(101) HfMoN surface (P4/nmm, No. 129), 8.8 Å film by DFT (PBEsol) → E_surf 3.42 J/m²
SrGaSi (P-6m2, No. 187) by hybrid DFT (HSE06) → electronic density of states near the Fermi level (within about 0.4 eV) 0.300 states/eV per atom